We ran DFT-LDA on w-AlN:Nd with Nd at 4.17% of cation sites (fully relaxed, one Al46Nd2N48 SQS, uniform switching through the layered hexagonal (P6_3/mmc) structure) (remark: the same calculation in r2SCAN+rVV10 missed its lab check; real films switch at far lower fields) and found that its intrinsic coercive field from the maximum slope of the switching path, forward is 28.3 MV/cm and its Ec,int from the path's maximum slope, backward direction is 28.2 MV/cm. When wurtzite AlN:Hf with 6.25% cation-site substitution and 2.08% of cation sites vacant for charge compensation ((0001) epitaxial film, biaxial strain of 0%, alloy modelled by one Al44Hf3N48 SQS, spatially uniform P reversal passing through hexagonal BN-like layers) is calculated with GGA-PBEsol (remark: the same calculation in r2SCAN+rVV10 missed its lab check; real films switch at far lower fields), the intrinsic coercive field from the maximum slope of the switching path, forward is 27.0 MV/cm and the Ec,int from the path's maximum slope, backward direction is 26.9 MV/cm. When polar Pca2₁ Hf0.5Zr0.5O2 with cation-site fractions of 12.5% Sc and 6.25% W (zero stress, one Hf13Zr13Sc4W2O64 SQS supercell, coherent switching path through the t-phase) is calculated with DFT-LDA (remark: the same calculation in r2SCAN+rVV10 missed its lab check; the tetragonal structure is distorted; real films switch at far lower fields), the intrinsic coercive field from the maximum slope of the switching path, forward is 13.9 MV/cm and the Ec,int from the path's maximum slope, backward direction is 11.7 MV/cm. When polar orthorhombic (Pca21) HfO2 with Sc on 6.25% of the cation sites and Mo on 3.12% of the cation sites (stress-free, one quasi-random Hf29Sc2MoO64 cell, uniform polarization reversal with oxygen crossing the cation planes, through Pbcm) is calculated with DFT-LDA (remark: the same calculation in r2SCAN+rVV10 missed its lab check; real films switch at far lower fields), the intrinsic coercive field from the maximum slope of the switching path, forward is 18.9 MV/cm and the Ec,int from the path's maximum slope, backward direction is 18.6 MV/cm. We ran DFT-LDA on polar Pca2₁ Hf0.5Zr0.5O2 with cation-site fractions of 3.12% Ca and 3.12% W (σ = 0, Hf15Zr15CaWO64 SQS (one configuration), homogeneous P reversal through Pbcm, O anions traversing the metal planes) (remark: the same calculation in r2SCAN+rVV10 missed its lab check; real films switch at far lower fields) and found that its intrinsic coercive field from the maximum slope of the switching path, forward is 17.4 MV/cm and its Ec,int from the path's maximum slope, backward direction is 19.0 MV/cm. We ran r²SCAN on polar orthorhombic (Pca21) Hf0.5Zr0.5O2 with Mg on 3.12% of the cation sites, compensating vacancies on 1.56% of the O sites and uncompensated vacancies on 1.56% of the O sites (stress-free, one quasi-random Zr16Hf15MgO62 cell, uniform polarization reversal through the tetragonal structure) (remark: the same calculation in r2SCAN+rVV10 missed its lab check; real films switch at far lower fields) and found that its intrinsic coercive field from the maximum slope of the switching path, forward is 10.3 MV/cm and its Ec,int from the path's maximum slope, backward direction is 10.2 MV/cm. When B4 Zn0.67Mg0.33O with 4.17 uncompensated O vacancies per 100 O sites (fully relaxed, one Zn32Mg16O46 SQS, uniform switching through the layered hexagonal (P6_3/mmc) structure) is calculated with r2SCAN+rVV10 (remark: this method missed its lab check; real films switch at far lower fields), the intrinsic coercive field from the maximum slope of the switching path, forward is 11.1 MV/cm and the Ec,int from the path's maximum slope, backward direction is 11.2 MV/cm. We ran DFT-LDA on Er-doped polar orthorhombic HfO2 (Pca2₁) with Er on 6.25% of cation sites and charge-compensating vacancies on 1.56% of O sites (ε = -2% (biaxial), (111) film, Hf30Er2O63 SQS supercell, uniform P reversal, spacer and polar layers trading places) (remark: the same calculation in r2SCAN+rVV10 missed its lab check; real films switch at far lower fields) and found that its intrinsic coercive field from the maximum slope of the switching path, forward is 11.5 MV/cm and its Ec,int from the path's maximum slope, backward direction is 9.9 MV/cm. We ran GGA-PBEsol on polar orthorhombic (Pca21) HfO2 with Be on 3.12% of the cation sites and compensating vacancies on 1.56% of the O sites ((001) film at -2% biaxial strain, one quasi-random Hf31BeO63 cell, uniform polarization reversal with oxygen crossing the cation planes, through Pbcm) (remark: the same calculation in r2SCAN+rVV10 missed its lab check; real films switch at far lower fields) and found that its intrinsic coercive field from the maximum slope of the switching path, forward is 21.0 MV/cm and its Ec,int from the path's maximum slope, backward direction is 19.3 MV/cm. We ran r2SCAN+rVV10 on polar orthorhombic (Pca21) HfO2 with Lu on 6.25% of the cation sites and compensating vacancies on 1.56% of the O sites ((111) film at -2% biaxial strain, one quasi-random Hf30Lu2O63 cell, uniform polarization reversal with the polar and spacer layers swapping roles) (remark: this method missed its lab check; real films switch at far lower fields) and found that its intrinsic coercive field from the maximum slope of the switching path, forward is 12.9 MV/cm and its Ec,int from the path's maximum slope, backward direction is 11.7 MV/cm. We ran r2SCAN+rVV10 on Zn-doped polar orthorhombic ZrO2 (Pca2₁) with Zn on 3.12% of cation sites and charge-compensating vacancies on 1.56% of O sites (ε = +2% (biaxial), (111) film, Zr31ZnO63 SQS supercell, uniform P reversal, spacer and polar layers trading places) (remark: this method missed its lab check; real films switch at far lower fields) and found that its intrinsic coercive field from the maximum slope of the switching path, forward is 5.8 MV/cm and its Ec,int from the path's maximum slope, backward direction is 4.8 MV/cm. When w-ZnO:Cd with Cd at 25% of cation sites ((0001) epitaxial film, biaxial strain of +1%, alloy modelled by one Zn36Cd12O48 SQS, spatially uniform P reversal passing through hexagonal BN-like layers) is calculated with GGA-PBEsol (remark: the same calculation in r2SCAN+rVV10 missed its lab check; real films switch at far lower fields), the intrinsic coercive field from the maximum slope of the switching path, forward is 21.7 MV/cm and the Ec,int from the path's maximum slope, backward direction is 21.9 MV/cm. We ran GGA-PBEsol on Ca-doped polar orthorhombic (Pca2_1) HfO2 with Ca on 3.12% of cation sites, compensating vacancies on 1.56% and uncompensated vacancies on 3.12% of the O sites (σ = 0, Hf31CaO61 SQS (one configuration), homogeneous P reversal through Pbcm, O anions traversing the metal planes) (remark: the same calculation in r2SCAN+rVV10 missed its lab check; real films switch at far lower fields) and found that its intrinsic coercive field from the maximum slope of the switching path, forward is 18.5 MV/cm and its Ec,int from the path's maximum slope, backward direction is 17.5 MV/cm. We ran r2SCAN+rVV10 on polar o-Hf0.5Zr0.5O2 co-doped with cation-site La (6.25%) and anion-site Cl (3.12%) (zero stress, one Hf15Zr15La2O62Cl2 SQS supercell, coherent switching path through the t-phase) (remark: this method missed its lab check; the tetragonal structure is distorted; real films switch at far lower fields) and found that its intrinsic coercive field from the maximum slope of the switching path, forward is 16.3 MV/cm and its Ec,int from the path's maximum slope, backward direction is 12.6 MV/cm. We ran GGA-PBEsol on polar Pca2₁ HfO2 with cation-site fractions of 6.25% Al and 3.12% Mo (zero stress, one Hf29Al2MoO64 SQS supercell, coherent switching path through the t-phase) (remark: the same calculation in r2SCAN+rVV10 missed its lab check; the tetragonal structure is distorted; real films switch at far lower fields) and found that its intrinsic coercive field from the maximum slope of the switching path, forward is 19.1 MV/cm and its Ec,int from the path's maximum slope, backward direction is 11.8 MV/cm. When Hf0.5Zr0.5O2 (Pca2₁) doped with Sn at 6.25% of the cation sublattice (Hf15Zr15Sn2O64 SQS (one configuration), (001) film strained biaxially by +2%, collective polarization reversal, anions crossing the cation planes, Pbcm-mediated) is calculated with GGA-PBEsol (remark: the same calculation in r2SCAN+rVV10 missed its lab check; real films switch at far lower fields), the intrinsic coercive field from the maximum slope of the switching path, forward is 15.3 MV/cm and the Ec,int from the path's maximum slope, backward direction is 15.4 MV/cm. We ran r2SCAN+rVV10 on Pca2_1 HfO2:(La,Y) with 3.12% La and 3.12% Y on the cation sublattice and 1.56% charge-compensating V_O on the O sublattice (unstressed, a single quasi-random Hf30LaYO63 supercell, uniform P reversal in which polar and spacer layers trade places) (remark: this method missed its lab check; another path to the same state is lower; real films switch at far lower fields) and found that its intrinsic coercive field from the maximum slope of the switching path, forward is 17.3 MV/cm and its Ec,int from the path's maximum slope, backward direction is 15.2 MV/cm. We ran r2SCAN+rVV10 on Zn/Si co-substituted wurtzite Al0.75Sc0.25N with cation-site fractions of 4.17% Zn and 4.17% Si (fully relaxed, one Al32Sc12Si2Zn2N48 SQS, uniform switching through the layered hexagonal (P6_3/mmc) structure) (remark: this method missed its lab check; real films switch at far lower fields) and found that its intrinsic coercive field from the maximum slope of the switching path, forward is 18.0 MV/cm and its Ec,int from the path's maximum slope, backward direction is 17.8 MV/cm. We ran GGA-PBEsol on Ca/Hf co-substituted wurtzite AlN with cation-site fractions of 16.7% Ca and 16.7% Hf ((0001) epitaxial film, biaxial strain of +3%, alloy modelled by one Al32Ca8Hf8N48 SQS, spatially uniform P reversal passing through hexagonal BN-like layers) (remark: the same calculation in r2SCAN+rVV10 missed its lab check; real films switch at far lower fields) and found that its intrinsic coercive field from the maximum slope of the switching path, forward is 13.8 MV/cm and its Ec,int from the path's maximum slope, backward direction is 13.7 MV/cm. We ran GGA-PBEsol on w-ZnS:Mg with Mg at 16.7% of cation sites (fully relaxed, one Zn40Mg8S48 SQS, uniform switching through the layered hexagonal (P6_3/mmc) structure) (remark: the same calculation in r2SCAN+rVV10 missed its lab check; real films switch at far lower fields) and found that its intrinsic coercive field from the maximum slope of the switching path, forward is 34.6 MV/cm and its Ec,int from the path's maximum slope, backward direction is 34.6 MV/cm. When polar Pca2₁ HfO2 with cation-site fractions of 6.25% Ca and 12.5% Nb (unstressed, a single quasi-random Hf26Nb4Ca2O64 supercell, uniform P reversal in which polar and spacer layers trade places) is calculated with r2SCAN+rVV10 (remark: this method missed its lab check; another path to the same state is lower; real films switch at far lower fields), the intrinsic coercive field from the maximum slope of the switching path, forward is 11.9 MV/cm and the Ec,int from the path's maximum slope, backward direction is 11.4 MV/cm. We ran DFT-LDA on polar orthorhombic (Pca21) Hf0.5Zr0.5O2 with Y on 12.5% of the cation sites and W on 6.25% of the cation sites (stress-free, one quasi-random Hf13Zr13Y4W2O64 cell, uniform polarization reversal with the polar and spacer layers swapping roles) (remark: the same calculation in r2SCAN+rVV10 missed its lab check; real films switch at far lower fields) and found that its intrinsic coercive field from the maximum slope of the switching path, forward is 10.7 MV/cm and its Ec,int from the path's maximum slope, backward direction is 7.2 MV/cm. We ran DFT-LDA on polar Pca2₁ Hf0.5Zr0.5O2 with cation-site fractions of 12.5% Al and 6.25% W (σ = 0, Hf13Zr13Al4W2O64 SQS (one configuration), homogeneous P reversal through Pbcm, O anions traversing the metal planes) (remark: the same calculation in r2SCAN+rVV10 missed its lab check; real films switch at far lower fields) and found that its intrinsic coercive field from the maximum slope of the switching path, forward is 15.9 MV/cm and its Ec,int from the path's maximum slope, backward direction is 15.1 MV/cm. When polar Pca2₁ Hf0.5Zr0.5O2 with cation-site fractions of 6.25% Mg and 12.5% Ta (zero stress, one Hf13Zr13Ta4Mg2O64 SQS supercell, coherent switching path through the t-phase) is calculated with GGA-PBEsol (remark: the same calculation in r2SCAN+rVV10 missed its lab check; the tetragonal structure is distorted; real films switch at far lower fields), the intrinsic coercive field from the maximum slope of the switching path, forward is 11.0 MV/cm and the Ec,int from the path's maximum slope, backward direction is 12.1 MV/cm. When HfO2 (Pca2₁) doped with Ti at 12.5% of the cation sublattice (Hf28Ti4O64 SQS (one configuration), (111) film strained biaxially by +2%, collective polarization reversal, anions crossing the cation planes, Pbcm-mediated) is calculated with GGA-PBEsol (remark: the same calculation in r2SCAN+rVV10 missed its lab check; real films switch at far lower fields), the intrinsic coercive field from the maximum slope of the switching path, forward is 15.3 MV/cm and the Ec,int from the path's maximum slope, backward direction is 16.6 MV/cm. When wurtzite Al0.67Sc0.33N with As on 2.08% of the anion sites (stress-free, one quasi-random Al32Sc16N47As cell, uniform polarization reversal through the layered hexagonal structure) is calculated with DFT-LDA (remark: the same calculation in r2SCAN+rVV10 missed its lab check; real films switch at far lower fields), the intrinsic coercive field from the maximum slope of the switching path, forward is 11.1 MV/cm and the Ec,int from the path's maximum slope, backward direction is 10.4 MV/cm. When Sc-doped polar orthorhombic Hf0.5Zr0.5O2 (Pca2₁) with Sc on 12.5% of cation sites and charge-compensating vacancies on 3.12% of O sites (Hf14Zr14Sc4O62 SQS (one configuration), (111) film strained biaxially by +2%, collective polarization reversal, o-t-o path) is calculated with r²SCAN (remark: the same calculation in r2SCAN+rVV10 missed its lab check; the polar phase is strongly distorted; real films switch at far lower fields), the intrinsic coercive field from the maximum slope of the switching path, forward is 3.9 MV/cm and the Ec,int from the path's maximum slope, backward direction is 3.4 MV/cm. When polar o-Hf0.5Zr0.5O2 co-doped with cation-site La (3.12%) and anion-site F (1.56%) (zero stress, one Zr16Hf15LaO63F SQS supercell, coherent switching path through the t-phase) is calculated with r²SCAN (remark: the same calculation in r2SCAN+rVV10 missed its lab check; real films switch at far lower fields), the intrinsic coercive field from the maximum slope of the switching path, forward is 12.9 MV/cm and the Ec,int from the path's maximum slope, backward direction is 13.1 MV/cm. When polar orthorhombic (Pca21) ZrO2 with N on 3.12% of the anion sites and compensating vacancies on 1.56% of the O sites ((001) film at 0% biaxial strain, Zr32O61N2 cell, uniform polarization reversal with oxygen crossing the cation planes, through Pbcm) is calculated with GGA-PBEsol (remark: the same calculation in r2SCAN+rVV10 missed its lab check; real films switch at far lower fields), the intrinsic coercive field from the maximum slope of the switching path, forward is 16.2 MV/cm and the Ec,int from the path's maximum slope, backward direction is 15.5 MV/cm. We ran r²SCAN on wurtzite GaN with In on 16.7% of the cation sites ((0001) film at -1% biaxial strain, one quasi-random Ga40In8N48 cell, uniform polarization reversal through the layered hexagonal structure) (remark: the same calculation in r2SCAN+rVV10 missed its lab check; real films switch at far lower fields) and found that its intrinsic coercive field from the maximum slope of the switching path, forward is 46.0 MV/cm and its Ec,int from the path's maximum slope, backward direction is 46.1 MV/cm. When polar Pca2₁ Hf0.5Zr0.5O2 with cation-site fractions of 3.12% Mg and 6.25% Ta (unstressed, a single quasi-random Zr15Hf14Ta2MgO64 supercell, uniform P reversal in which polar and spacer layers trade places) is calculated with r2SCAN+rVV10 (remark: this method missed its lab check; another path to the same state is lower; real films switch at far lower fields), the intrinsic coercive field from the maximum slope of the switching path, forward is 14.9 MV/cm and the Ec,int from the path's maximum slope, backward direction is 13.5 MV/cm. We ran DFT-LDA on Mg/Si co-substituted wurtzite AlN with cation-site fractions of 16.7% Mg and 16.7% Si ((0001) epitaxial film, biaxial strain of -3%, alloy modelled by one Al32Mg8Si8N48 SQS, spatially uniform P reversal passing through hexagonal BN-like layers) (remark: the same calculation in r2SCAN+rVV10 missed its lab check; real films switch at far lower fields) and found that its intrinsic coercive field from the maximum slope of the switching path, forward is 51.3 MV/cm and its Ec,int from the path's maximum slope, backward direction is 52.5 MV/cm.